DFT results

* m-hafnium dioxide, Sn on the Hf site paired with the N interstitial, charge 0, spin 1/2, about C1 symmetry, nucleus: O with 1 Sn at 2.02 Å and 2 Hf at 2.02 to 2.13 Å, 2.76 Å from the atom with the most spin: hybrid DFT (HSE06) integrated p spin density inside the atomic PAW sphere 0.015 electrons
* ordered In0.25Al0.75As (space group P-43m), vanadium on the In site, chemically ordered alloy: hybrid DFT (HSE06) (remark: less sure for a partly filled d or f shell; this method missed its lab check) (0/1-) acceptor level above the valence band 1.51 eV, (0/1-) acceptor level below the conduction band 0.64 eV
* reaction Ir(EtCp)(cod)* → Ir(cyclo[C(CHCH3)CHCHCHCH])(cod)* + H* on Ir(111) precovered with 5.6 CO per nm², 1.61 nm² cell, cod: 1,5-cyclooctadiene: harmonic transition-state theory on r2SCAN+rVV10//rev-vdW-DF2 (remark: the same calculation in rev-vdW-DF2 missed its lab check on clean surfaces' barriers; the barrier may be too high, as the path starts above the reactants' lowest state; only an estimate, as no saddle converged; may be too fast, as any rise to the separated fragments isn't counted) log10 of the forward rate constant in s⁻¹ at 200 °C 3.3, log10 of the forward rate constant in s⁻¹ at 300 °C 5.0, log10 of the forward rate constant in s⁻¹ at 400 °C 6.2
* β-gallia, Ti on the Ga site paired with a missing O atom, Ga site with 6 O neighbours at a mean 2.00 Å and O site with 4 Ga neighbours at a mean 2.01 Å, magnetic moment 0 μ_B at q = +3 and 1 μ_B at q = +2: DFT (r2SCAN) (remark: one charge is never the lowest (negative U); the pair isn't bound at some charges; this method missed its lab check) (3+/2+) triple donor level above the valence band 2.31 eV, (3+/2+) triple donor level below the conduction band 0.71 eV
* third intermediate (INT3) in the aqueous H3PO4 cleavage of the Si-O bond of SiF3-OSi(OH)3, a cluster model of SiO2, 2 further explicit waters, etchant at 1 mol/L, associative path; at this point: adduct: ωB97M-V/SMD//B3LYP-D4 WBI(Si–O_leaving) 0.37, intrinsic atomic orbital partial charge on the central silicon atom 1.96 e, q_IAO(leaving O) -0.86 e
* zinc-blende InP (space group F-43m), C on P's site next to Si on In's site, charge 0, C3v symmetry, local vibrational mode: the 3rd highest of 6 found about its light atoms, 2-fold degenerate: DFT (r2SCAN) (remark: further local modes may be missing) ¹²C→¹³C isotope shift of the harmonic frequency for the defect's C atom -0.7 cm^-1, harmonic vibrational frequency shift on substituting ³⁰Si for the defect's ²⁸Si -6.1 cm^-1
* reaction Si3H8* → SiH3SiH2SiH2* + H* on Si-terminated NiSi2(111) precovered with 1.7 PF3 per nm², slab cell with a surface area of 1.15 nm²: RPBE//rev-vdW-DF2 (remark: only an estimate, as no saddle converged) energy of the activated complex relative to the reactant in the gas phase 0.99 eV
* zinc blende gallium monoarsenide, Cr on the Ga site, charge 0, spin 3/2, about C3v symmetry, nucleus: As with 4 Ga at 2.45 to 2.46 Å, 6.18 Å from the atom with the most spin, mean of 6 alike: hybrid DFT (HSE06) (remark: rough, as it's sensitive to the k-mesh) CQ(⁷⁵As) -8.86 MHz, quadrupolar asymmetry parameter ηQ 0.71
* amorphous In-Ga oxide (In:Ga = 1:1), Ga atom (bonded to 4 O; to 5 O without the defect; 2.28 Å from the defect) at an O vacancy holding two H (charge +2; as one H on metal and a hydroxyl; the missing O was bonded to 2 In and 2 Ga; nearest metals Ga at 2.0 Å, In at 2.3 Å, Ga at 2.3 Å, In at 3.0 Å and In at 3.3 Å): LAK on r2SCAN geometries (remark: such values missed their lab check; a learned potential made the glass; the sign means little, as η is near 1) ⁷¹Ga quadrupole coupling C_Q (eQV_zz/h) 18.1 MHz
* monoclinic (P21/c) ZrO2 with C on 1.56% of the anion sites and compensating vacancies on 1.56% of the O sites, stress-free, Zr32CO62 cell: HSE06 on r2SCAN+rVV10 geometries (remark: not checked against measurements) energy relative to the polar orthorhombic Pca2_1 phase -73.0 meV per formula unit
* α-cristobalite SiO2(101) with 4.9 single silanols per nm², reaction Si-O-H* + Sn(NMe2)4 → Si-O-Sn(NMe2)3* + HNMe2 (next cycle's ligand exchange; following O-H* + SiCl4 → O-SiCl3* + HCl and then O-SiCl3* + H2O → O-SiCl2(OH)* + HCl and then O-SiCl2(OH)* + H2O → O-SiCl(OH)2* + HCl and then O-SiCl(OH)2* + H2O → O-Si(OH)3* + HCl; the grafted Si is bonded to one O of the surface), 1.63 nm² cell: rev-vdW-DF2//r2SCAN+rVV10 (remark: not checked against measurements) reactant adsorption energy (negative if bound) -1.45 eV, net energy change from isolated reactants to isolated products -1.16 eV, net energy change from isolated reactants to isolated products at the most favorable site examined -1.43 eV, ΔE_rxn from separated reactants to products still adsorbed on the surface -1.91 eV, energy required to desorb the gaseous product 0.76 eV
* bilayer of HfSSe (Se-Hf-S from the bottom) on GaSe sliding from AbbA BcA to AbbA CaB stacking, sites labeled bottom to top, uppercase for anions and lowercase for cations, strained to the same lattice parameter: r2SCAN+rVV10 (remark: not checked against measurements; the shear stress is rough) peak interlayer shear stress (out of AbbA BcA stacking) 332 MPa
* aqueous [Pd(C2H3N3)2(H2O)2]²⁺ ion, square planar, singlet, ligand bound by 2 ring N, protonated at ring N ×2; ligand, in any protonation state: 1,2,4-triazole: B3LYP-D4/C-PCM with no outer waters shortest bond length from Pd to the ligand's ring N 1.989 Å, longest bond length from Pd to the ligand's ring N 1.995 Å, shortest Pd–OH2 bond length 2.071 angstrom, maximum Pd–O distance to coordinated water 2.078 angstrom
* the reaction MoOCl4* → MoCl4* + O* on Mo(321) precovered with 7.2 Cl per nm², 1.11 nm² cell: RPBE//rev-vdW-DF2 (remark: this method puts whole depositions too far uphill; an adsorbed state may be short-lived; it may split as it lands; the layer rearranges into a higher form than its reference, and a lower one may exist) reaction energy with each species adsorbed separately -1.06 eV
* hydroxylated Al2O3(1-102) of the α phase, with 4.1 terminal and 4.1 bridging OH groups per nm², reaction O-H* + TiCl4 → O-TiCl3* + HCl (first ligand exchange), A_cell = 1.22 nm²: r2SCAN+rVV10 zero-point energy correction to the adsorption energy before reaction 0.06 eV
* ordered Ga0.25Al0.75P (space group P-43m), Li on the Ga site, chemically ordered alloy: DFT (r2SCAN) (remark: the spin is unsure; this charge state isn't settled) local magnetic moment on the Li atom in charge state 0, within its PAW sphere 0.04 μB
* scandium at the (001) twist boundary (Σ5) of fcc copper, Cu-site substitution, solute areal density 3.13 nm⁻²: PBEsol + Landauer transport (remark: the same calculation in r2SCAN missed its lab check on pure metals' clean boundaries; may not be converged) excess specific resistance relative to the clean boundary 0.228 fΩ m², RA product 0.388 fΩ m², average electron reflection coefficient 30.1 %, area-normalised Landauer conductance, G/A 0.7757 ×10¹⁵ S/m²
* 3C-carborundum, N interstitial, 3C polytype, charge 0, C2v symmetry, local vibrational mode: the 2nd highest of 4, mostly of atoms other than the defect's N: PBEsol at r2SCAN's lattice harmonic frequency ω 1021 cm^-1
* amorphous gallium-zinc oxide (5:1 Ga:Zn), O atom (bonded to 3 Ga; 2.58 Å from the defect) at interstitial H (charge -1; as a hydroxyl; nearest metals Zn at 2.5 Å, Ga at 2.5 Å, Zn at 2.6 Å, Ga at 2.8 Å and Ga at 3.0 Å): DFT (r2SCAN) (remark: such values missed their lab check; a learned potential made the glass; metals trap two of the electrons) nuclear quadrupole coupling constant C_Q of ¹⁷O 6.79 MHz, ηQ 0.18
* amorphous indium-zinc oxide (2:1 In:Zn), O atom (bonded to 4 In; 3.40 Å from the defect) at an O vacancy holding one H (charge -1; as H on metal; the missing O was bonded to 3 In; nearest metals In at 1.7 Å, In at 2.3 Å, In at 2.5 Å, In at 3.0 Å and In at 3.0 Å): DFT (r2SCAN) (remark: not checked against measurements; a learned potential made the glass; the structure isn't a minimum in HSE06; it may ionize in a larger cell; metals trap two of the electrons, and in HSE06 such forms are almost never as stable as charge +1; without the cell's charged background, about 0.2 eV higher per unit of positive charge; with the core hole its sign may differ) O 1s binding energy shift without final-state effects, relative to the O average in the defect-free film 0.20 eV, O 1s binding energy shift without final-state effects, relative to the same atom in the absence of the defect -0.22 eV
* interstitial H near the interface of amorphous SiO2 on monolayer MoS2, 0.4 Å into the monolayer MoS2 from interface 1, bonded to 1 O at charge +1, bonded to 1 S at charge -1: r2SCAN+rVV10 (remark: one site in one model; the same calculation in HSE06 missed its lab check) (0/-1) charge transition level above the VBM of monolayer MoS2 1.53 eV
* amorphous In-Ga oxide (In:Ga = 1:5), O atom (neighbours Ga at 1.88 Å (which has 4 O), Ga at 1.98 Å (6 O), Ga at 2.00 Å (5 O), Ga at 2.30 Å (5 O)), defect-free, quenched sample 1, 1 eV broadening, energy scale calibrated to ZnO's measured peak: r2SCAN with a full core hole (remark: not checked against measurements; a learned potential made the glass) maximum cross-section σ_max of the 1st of 3 O K-edge absorption peaks 1.57 Mb, σ_peak (O K-edge, 2nd of 3 peaks) 0.94 Mb, absolute height of the 3rd of 3 oxygen K-edge absorption peaks 0.66 Mb
* the gas-phase dissociation Sc(SMe)3 → Sc(SMe)2 + SMe: r2SCAN-D4//ωB97X-D3(BJ) (remark: not checked against measurements) bond dissociation energy at 0 K 3.77 eV
* body-centered cubic elemental tantalum, In-vacancy complex, most stable configuration on the diffusion path: DFT (r2SCAN) (remark: a rival form or path lies close; the same calculation in PBEsol missed its lab check) defect relaxation volume -5.3 Å³
* ordered Hf0.5Zr0.5O2 (space group Pc), Ta on the Hf site paired with the H interstitial, total spin moment of 1 μB in the -1 charge state and 0 μB in the -2 charge state, with a metastable structure in the -2 charge state: r2SCAN + one-dimensional multiphonon theory with HSE06 coupling (remark: such values missed their lab check badly, and real capture can be far faster) direct multiphonon electron capture cross-section at 300 K, charge state -1 1.8e-19 cm²
* CH2CHCHC adsorbate on a Ni/Si-terminated NiSi(010) slab (bulk axes b < a < c): rev-vdW-DF2 net adsorbate charge (Bader partitioning of the electron density) -1.97 e, change in work function due to adsorption of one adsorbate per 1.16 nm² -0.47 eV, top harmonic vibrational frequency of the adsorbed species 3055 cm^-1
* cubic scandium(III) oxide (space group Ia-3), Al on the Sc site paired with a missing O atom, most stable geometry for each charge state: hybrid DFT (HSE06) (remark: the supercell may bias an open shell's anisotropy; its two charges lie on unlike sites or axes; not checked against measurements) CTL (+2/+1) referenced to the valence band edge, cell volume changed hydrostatically by -1.5% 3.769 eV, CTL (+2/+1) referenced to the valence band edge, cell volume changed hydrostatically by +1.5% 3.839 eV, thermodynamic transition level +2/+1 above the valence band edge for -2% biaxial strain on (001), in the most stable defect orientation 3.670 eV, thermodynamic transition level +2/+1 above the valence band edge for +2% biaxial strain on (001), in the most stable defect orientation 3.746 eV, Fermi level above EV at which the stable charge state changes between +2 and +1, for the lowest-energy defect orientation at -1% strain under uniaxial stress along [110] 3.804 eV, Fermi level above EV at which the stable charge state changes between +2 and +1, for the lowest-energy defect orientation at +1% strain under uniaxial stress along [110] 3.830 eV
* Ge(001)-(2×1):Cl, neutral Te atom on Ge's site, in-plane supercell area 1.28 nm²: rev-vdW-DF2//r2SCAN+rVV10 (remark: r2SCAN+rVV10 missed its lab check) segregation energy from the 9th atomic layer to the surface layer, with the displaced Cl of that site given off as ½ Cl2, negative if favorable -0.24 eV
* amorphous InGaZnO4 with 6.9 OH per nm², band of the O-H stretch of hydrogen-bonded OH bonded to In and Zn (one mode per cell) at the reacting site before the step O-H* + AlMe3 → O-AlMe2* + CH4, 1.2 nm² cell: r2SCAN+rVV10 (remark: not checked against measurements; one small patch, and a learned potential made the glass) IR intensity per cell from the dynamic dipole normal to the surface 7.1 km/mol
* zinc blende gallium monophosphide, O on the P site paired with Si on the Ga site, Q = +1, S = 1/2, point group ~Cs: hybrid DFT (HSE06) (remark: this charge is never the stable one) total spin population on the Ga atoms 0.63 electrons, total spin population on the O atoms 0.09 electrons, total spin population on the P atoms 0.26 electrons, total spin population on the Si atoms 0.02 electrons
* GeSe2 in non-crystalline form, one NH3 molecule, guest at the saddle point, in the migration bottleneck of one glass model, centred 2.15 Å from the nearest atom before gas insertion, tightest contact H to Se 2.62 Å: r2SCAN+rVV10 (remark: a learned potential made the glass; one of the path's saddles is unconfirmed, so the barrier may be too low; a lower path may be missing) net Bader charge on the molecule 0.01 e, length of the molecule's longest bond 1.021 angstrom, maximum atomic displacement of the glass 1.25 angstrom, glass strain energy 0.39 eV
* the first transition state in the aqueous cleavage of the Si-Sb bond of SiF3-SbH2 (a cluster model of antimony-doped silicon) by water, 3 further explicit waters, in pure water, associative path; at this point: Si-O forms and H transfer: B3LYP-D4/C-PCM Si-Sb bond distance (bond to the leaving group) 2.599 angstrom, abs(ν_imag) 195 cm^-1, d(Si–O) of the forming bond 2.258 angstrom, forming bond–leaving group bond angle 175 °